Calculated properties

hydroxylated monoclinic HfO2(-111), with 2.3 terminal OH and 2.3 bridging OH per nm², after adding 3.1 HF per nm², one impact of a neutral 25 eV Ar atom, incident along the normal, on a line that passes 0.31 Å from Hf 2.1 Å below the top and 1.68 Å from O 1.6 Å below the top, slab at 0 K, at the moment of the greatest force on the projectile; PBEsol on r²SCAN geometries (remark: not checked against measurements; one trajectory, not a mean); P.E. w.r.t. the resting slab and a non-interacting projectile 20.05 eV
clean MgO(100), one impact of a neutral 25 eV Ar atom, along the surface normal, aimed 0.1 Å off the outermost atom (O), line of flight 0.09 Å from O at the top and 0.10 Å from Mg 2.1 Å down from the top, substrate at 0 K, at maximum projectile force; r²SCAN+rVV10 on r²SCAN geometries (remark: not checked against measurements; one trajectory, not a mean); P.E. w.r.t. the resting slab and a non-interacting projectile 9.02 eV
restructured bare β-Si3N4(0001) surface, one impact of a neutral 5 eV H atom, incident along the normal, aimed at a point 0.1 Å from the highest Si atom, on a line that passes 0.10 Å from Si 0.6 Å below the top and 1.66 Å from N at the top, slab at 0 K, at the moment of the greatest force on the projectile; PBEsol on r²SCAN geometries (remark: not checked against measurements; one trajectory, not a mean); P.E. w.r.t. the resting slab and a non-interacting projectile 4.80 eV
initially bare Si(100), with buckled dimers (p(2×2)), after adding 13.5 F per nm², one impact of a neutral 25 eV Ne atom, incident along the normal, on a line that passes 0.72 Å from F 1.0 Å above the top and 1.81 Å from Si 0.2 Å below the top, slab at 0 K, at the moment of the greatest force on the projectile; RPBE on r²SCAN geometries (remark: not checked against measurements; one trajectory, not a mean); P.E. w.r.t. the resting slab and a non-interacting projectile 9.72 eV
clean TiN(100), one impact of a neutral 50 eV Ar atom, incident at 75° from the normal, on a line that passes 1.24 Å from N at the top and 1.97 Å from Ti 0.2 Å below the top, slab at 0 K, at the moment of the greatest force on the projectile; PBEsol on r²SCAN geometries (remark: not checked against measurements; one trajectory, not a mean); P.E. w.r.t. the resting slab and a non-interacting projectile 4.59 eV
restructured form of amorphous SiO2 with F, one impact of a neutral 5 eV O atom, perpendicular impact, aimed 0.56 Å laterally from a F atom 1.4 Å beneath the top and 0.92 Å from a Si atom 2.3 Å beneath the top, 0 K slab, at the instant of greatest force on the projectile; RPBE on r²SCAN geometries (remark: not checked against measurements; one trajectory, not a mean; a learned potential made the glass); P.E. w.r.t. the resting slab and a non-interacting projectile 3.67 eV
bare amorphous InGaZnO4, one impact of a neutral 5 eV F atom, incident along the normal, aimed at a point 0.1 Å from the highest In atom, on a line that passes 1.69 Å from O at the top and 0.10 Å from In 1.2 Å below the top, slab at 0 K, at the moment of the greatest force on the projectile; r²SCAN+rVV10 on r²SCAN geometries (remark: not checked against measurements; one trajectory, not a mean; a learned potential made the glass); P.E. w.r.t. the resting slab and a non-interacting projectile 3.44 eV
p(2×1)-O/Mo(110) with O at 0.5 ML in 3-fold hollow sites, one impact of a neutral 35 eV Ar atom, θ = 0°, impact point 0.1 Å from the topmost atom, O, trajectory 0.10 Å from O sitting 1.1 Å above the top and 1.65 Å from top-level Mo, T = 0 K, at the instant of maximum force on the projectile; r²SCAN (remark: not checked against measurements; one trajectory, not a mean); P.E. w.r.t. the resting slab and a non-interacting projectile 16.58 eV
monolayer of WSe2, one impact of a neutral 25 eV Xe atom, incident along the normal, aimed at a point 0.1 Å from the highest W atom, on a line that passes 1.84 Å from Se at the top and 1.87 Å from Se at the top, slab at 0 K, at the moment of the greatest force on the projectile; r²SCAN (remark: not checked against measurements; one trajectory, not a mean); P.E. w.r.t. the resting slab and a non-interacting projectile 14.75 eV
bare Si0.5Ge0.5(100), with buckled dimers (p(2×2)), one impact of a neutral 50 eV Ar atom, incident along the normal, aimed at a point 0.1 Å from the middle of the widest gap between the top atoms, on a line that passes 0.51 Å from Ge 2.9 Å below the top and 1.52 Å from Ge 4.3 Å below the top, slab at 0 K, at the moment of the greatest force on the projectile; RPBE on r²SCAN geometries (remark: not checked against measurements; one trajectory, not a mean); P.E. w.r.t. the resting slab and a non-interacting projectile 29.38 eV